First-principles data

crystal	space group	system	functional	remark	surface energy σ [J m⁻²]
K2CaSn2S4	C2/m	(010) surface, 6.0 Å film	HSE06	-	0.35
LaCuIn2	No. 63	(100) face, 9.0 Å thick film	HISS	doubtful: it includes the strain energy of another functional's geometry	1.08
Pd4Au3	Immm	(001) surface, 9.9 Å film	PET-MAD-S 1.6 (machine-learned potential)	-	1.63
YHf2N3	No. 164	(11-20) face, 9.7 Å thick film	HSE06	doubtful: it includes the strain energy of another functional's geometry	2.66
SrZnCl4	No. 88	(001) face, 14.3 Å thick film	SG4	doubtful: it includes the strain energy of another functional's geometry	0.17
TaZn3	No. 194	(0001) face, 20.0 Å thick film	r2SCAN	-	1.94
AuCu2In4	C2/m	(100) surface, 10.7 Å film	HSE06	doubtful: it includes the strain energy of another functional's geometry	0.87
scheelite-type LiBiF4	-	(001) face, 11.2 Å thick film	optPBE-vdW	doubtful: it includes the strain energy of another functional's geometry	0.66